First-principles data

Ni3Pt2Te in P4/nmm; r2SCAN meta-GGA (remark: the magnetic order is undecided); maximum atomic magnetic moment μ_max 1.00 μB; magnetization 0.30 T; absolute value of the spin polarization at EF 57 %; energetic preference for ferromagnetism over the lowest-lying alternative ordering 0.0 meV per magnetic atom
Nb11MnAs2Te14 in Pm, #6; r2SCAN meta-GGA; maximum atomic magnetic moment μ_max 4.05 μB; magnetization 0.06 T; absolute value of the spin polarization at EF 11 %; energetic preference for ferromagnetism over the lowest-lying alternative ordering 6 meV per magnetic atom
Ni(BF4)F in Pnma; r²SCAN+U+rVV10; maximum atomic magnetic moment μ_max 1.73 μB; magnetization 0.00 T; energetic preference for ferromagnetism over the lowest-lying alternative ordering -1 meV per magnetic atom
SnNiLaSr in Pnma, #62; r2SCAN meta-GGA (remark: the magnetic order is undecided); maximum atomic magnetic moment μ_max 0.04 μB; magnetization 0.04 T; absolute value of the spin polarization at EF 6 %
TaTiGdO6 in Pna21, #33; r2SCAN meta-GGA (remark: the magnetic order is undecided); maximum atomic magnetic moment μ_max 6.88 μB; magnetization 0.00 T; energetic preference for ferromagnetism over the lowest-lying alternative ordering -1 meV per magnetic atom
Gd3Si2O6Cl5 in C2/m; r2SCAN meta-GGA (remark: the magnetic order is undecided); maximum atomic magnetic moment μ_max 6.89 μB; magnetization 0.00 T; energetic preference for ferromagnetism over the lowest-lying alternative ordering -1 meV per magnetic atom
LiSr8Cu3As7O32S in Pm, #6; r²SCAN+U (remark: the magnetic order is undecided); maximum atomic magnetic moment μ_max 0.71 μB; magnetization 0.01 T; energetic preference for ferromagnetism over the lowest-lying alternative ordering -7 meV per magnetic atom
Pt2PdCo in R-3m, #166; r2SCAN meta-GGA; maximum atomic magnetic moment μ_max 2.22 μB; magnetization 0.62 T; absolute value of the spin polarization at EF 52 %; energetic preference for ferromagnetism over the lowest-lying alternative ordering 16 meV per magnetic atom
Sn5Ca10Ba4Cs5As4 in P4mm, #99; r²SCAN+rVV10 (remark: the magnetic order is undecided); maximum atomic magnetic moment μ_max 0.12 μB; magnetization 0.01 T; absolute value of the spin polarization at EF 30 %
FeZr3N in Cmcm, #63; r2SCAN meta-GGA; maximum atomic magnetic moment μ_max 2.10 μB; magnetization 0.00 T; absolute value of the spin polarization at EF 0.00 %; energetic preference for ferromagnetism over the lowest-lying alternative ordering -73 meV per magnetic atom
Y8Si5 in I4/mcm, #140; r2SCAN meta-GGA (remark: the magnetic order is undecided); maximum atomic magnetic moment μ_max 0.15 μB; magnetization 0.07 T; absolute value of the spin polarization at EF 17 %; energetic preference for ferromagnetism over the lowest-lying alternative ordering 2 meV per magnetic atom
CeMn2Hf2O8 in C2/m; HSE06 hybrid DFT; maximum atomic magnetic moment μ_max 4.02 μB; magnetization 0.00 T; energetic preference for ferromagnetism over the lowest-lying alternative ordering -41 meV per magnetic atom
TaSn22GdO48 in Cmm2, #35; r²SCANh (remark: the magnetic order is undecided); maximum atomic magnetic moment μ_max 6.83 μB; magnetization 0.09 T
ZrUN2 in R-3m, #166; r2SCAN meta-GGA; maximum atomic magnetic moment μ_max 1.64 μB; magnetization 0.46 T; absolute value of the spin polarization at EF 11 %; energetic preference for ferromagnetism over the lowest-lying alternative ordering 13 meV per magnetic atom
Nb4Li11O16 in Cm, #8; r2SCAN meta-GGA (remark: the magnetic order is undecided); maximum atomic magnetic moment μ_max 0.37 μB; magnetization 0.04 T; energetic preference for ferromagnetism over the lowest-lying alternative ordering 0.1 meV per magnetic atom
MnFeO2 in C2/m; r²SCAN+U; maximum atomic magnetic moment μ_max 4.24 μB; magnetization 0.00 T; energetic preference for ferromagnetism over the lowest-lying alternative ordering -59 meV per magnetic atom